Calculated properties

We ran SevenNet-0 (machine-learned potential) on fcc lanthanum trihydride and found that its volume is 11 Å³ per atom.
When TiNbMo2 (space group #44) (+2.4% biaxial strain in the (001) plane) is calculated with PBEsol, the volume is 16 Å³ per atom.